{"formula": "CoIrAl2", "sg": "P4/mmm", "case": "1 + 1 superlattice", "xc": "AM05", "net spin moment [μB per atom]": 0.04}
{"formula": "tetragonal Mn2CoRhZn4", "sg": "P4/mmm, No. 123", "case": "SL with (m, n) = (1, 1)", "xc": "HSEsol", "net spin moment [μB per atom]": 1.25}
{"formula": "KRbEu2O4", "sg": "P2/m", "case": "1 + 1 superlattice", "xc": "r2SCAN", "net spin moment [μB per atom]": 1.50}
{"formula": "tetragonal Ti2W4MnCo", "sg": "P-4m2, No. 115", "case": "SL with (m, n) = (1, 1)", "xc": "vdW-DF2", "net spin moment [μB per atom]": 0.07}